Simulation summary

We ran GGA-PBEsol on TlSb(BO3)2 in R-3 (window: 120 500) and found that its position of the strongest Raman peak between 120 and 500 cm⁻¹ is 398 cm^-1, its scattering efficiency S of the strongest band at Raman shifts from 120 to 500 cm⁻¹ is 599.2 10⁻⁹ per cm and steradian, its total Raman efficiency S_tot in the 120–500 cm⁻¹ window without LO lines is 764.1 10⁻⁹ per cm and steradian, its integrated intensity of the strongest Raman peak between 120 and 500 cm⁻¹ relative to the whole spectrum is 62 % and its highest Γ-point phonon frequency without LO–TO splitting is 1219 cm^-1.